compound; system; functional; remark; result
polar orthorhombic (Pca21) ZrO2 with La on 6.25% of the cation sites and compensating vacancies on 1.56% of the O sites; stress-free, one quasi-random Zr30La2O63 cell, single domain, axis 1 the long one and 3 along the polarization as counted from fluorite; DFT-LDA; not checked against measurements; "e33 -1.83 C/m2; e31 -1.10 C/m2; e32 -1.72 C/m2; e15 -0.17 C/m2; e24 0.74 C/m2"
wz-AlN:In (25 at.% of cations) with In in unbroken [0001] columns; unstrained single-domain Al36In12N48 supercell; HSE; not checked against measurements; "e33 1.36 C/m2; e31 -0.58 C/m2; e15 -0.36 C/m2; effective piezoelectric stress coefficient e31,f of a clamped film -0.99 C/m2"
GaN (wurtzite), Mg content 16.7% and Hf content 16.7% of cation sites; (0001) monodomain film, in-plane biaxial strain +2%, a single quasi-random Ga32Mg8Hf8N48 configuration; GGA-PBEsol; not checked against measurements; "e33 2.30 C/m2; e31 -0.37 C/m2; e15 -0.16 C/m2; effective piezoelectric stress coefficient e31,f of a clamped film -1.57 C/m2"
wurtzite AlN with In on 16.7% of the cation sites; (0001) film at +3% biaxial strain, one quasi-random Al40In8N48 cell, single domain; r²SCAN; not checked against measurements; "e33 1.89 C/m2; e31 -0.40 C/m2; e15 -0.15 C/m2; effective piezoelectric stress coefficient e31,f of a clamped film -1.06 C/m2"